Simulation summary

Task: estimate the r²SCAN result for a neutral Pd vacancy in MnPdP (P4/nmm) (24-atom cell).
Answer: density of states within about 0.4 eV of the Fermi level 0.402 states/eV per atom, spin polarisation near the Fermi level -29.19 %, net spin moment of the cell 16.51 μB and largest spin moment on one atom 2.337 μB